Within GAM, a neutral Sn_S center (site 1 of 8) in ZrTi2SnS8 (zirconium titanium tin sulfide) (space group P3m1) (36 atoms per supercell) is found to have a net spin magnetisation per cell of 3.967 μ_B and a maximum site-projected spin moment of 0.662 μ_B.

Within DFT (PBEsol), an Ag_Ge center in pyrite-type GeN2 (1 out of 16) is found to have a net spin magnetisation per cell of 1 μ_B and a maximum site-projected spin moment of 0.284 μ_B.

A neutral V_Zn center (site 5 of 5) in CdZn5SSe5 (space group P3m1) (36 atoms per supercell) was studied in r²SCAN+D3(BJ) (remark: doubtful: the moment doesn't fit the electron count, so bands are partly filled on this k-mesh), where its net spin magnetisation per cell equals 0.618 μ_B and its maximum site-projected spin moment equals 0.078 μ_B.

A neutral Ti vacancy (site 2 of 2) in ZrTi3O8 (space group P-4m2) (48-atom cell) was studied in r²SCAN+D3(BJ)-ATM, where its net spin magnetisation per cell equals 3.997 μ_B and its maximum site-projected spin moment equals 0.816 μ_B.

A Ni_Zn center in zinc blende ZnTe (1 out of 27) was studied in DFT (PBEsol), where its net spin magnetisation per cell equals 2 μ_B and its maximum site-projected spin moment equals 0.931 μ_B.

Within r²SCAN+rVV10, a neutral V_In center (site 3 of 5) in In5GaN6 (indium gallium nitride) (space group Cm) (36 atoms per supercell) is found to have a net spin magnetisation per cell of 3 μ_B and a maximum site-projected spin moment of 0.701 μ_B.

Within r2SCAN meta-GGA, a neutral V_In center (next to 1 As and 3 P) in In5P4As (space group I-4) (30 atoms per supercell) (remark: doubtful: the moment doesn't fit the electron count, so bands are partly filled on this k-mesh) is found to have a net spin magnetisation per cell of 2.25 μ_B and a maximum site-projected spin moment of 0.309 μ_B.

Within r²SCAN+rVV10, a Pt_Ag center in AgCuAsO4 (space group I-4) (1 out of 4) is found to have a net spin magnetisation per cell of 3 μ_B and a maximum site-projected spin moment of 0.577 μ_B.

An O_Cl center in a sheet of TeAsCl (1 out of 12) was studied in r2SCAN meta-GGA (remark: doubtful), where its net spin magnetisation per cell equals 0.500 μ_B and its maximum site-projected spin moment equals 0.069 μ_B.

Sn substituting for As in H6AsNO4 (space group I-42d) (1 in 4) was studied in AM05, where its net spin magnetisation per cell equals 1 μ_B.

A Se_N center in CuBC4N4 (copper(I) tetracyanoborate) (space group P-43m) (1 out of 16) was studied in DFT (PBEsol), where its net spin magnetisation per cell equals 1 μ_B and its maximum site-projected spin moment equals 0.323 μ_B.

Within rVV10, an In_Fe center in ε-iron monosilicide (1 out of 16) (remark: doubtful: the moment doesn't fit the electron count, so bands are partly filled on this k-mesh) is found to have a net spin magnetisation per cell of 1.415 μ_B and a maximum site-projected spin moment of 0.284 μ_B.

Within HSE06 hybrid DFT, an As_Te center (site 1 of 5) in Mg2Cd4SeTe5 (space group P3m1) (1 out of 15) (remark: doubtful) is found to have a net spin magnetisation per cell of 0.000 μ_B and a maximum site-projected spin moment of 0.035 μ_B.

A neutral Ni_U center in beta-UNiO4 (24 atoms per supercell) was studied in r2SCAN meta-GGA, where its net spin magnetisation per cell equals 6 μ_B and its maximum site-projected spin moment equals 1.290 μ_B.

Within DFT (PBEsol), a Cr_Si center (site 2 of 3) in HP2-silicon disulfide (space group P2_1/c) (1 out of 12) is found to have a net spin magnetisation per cell of 2 μ_B and a maximum site-projected spin moment of 1.717 μ_B.

A neutral V_Sr center in LiSr2AgO4 (lithium strontium silver oxide) (space group P4/mmm) (32 atoms per supercell) was studied in DFT (PBEsol) (remark: doubtful: the moment doesn't fit the electron count, so bands are partly filled on this k-mesh), where its net spin magnetisation per cell equals 1.837 μ_B and its maximum site-projected spin moment equals 0.118 μ_B.